First-principles data

crystal  symmetry  system  functional  mean outward displacement of first-shell atoms from the defect site [Å]  greatest distance moved by any host atom [Å]
Nb5CN4  I4/m  neutral N vacancy, 30-atom cell  DFT (PBEsol)  -0.101  0.178